{"formula": "MoS6TiZr", "case": "two-dimensional crystal", "xc": "DFT-PBE", "formation energy [eV atom⁻¹]": -1.1}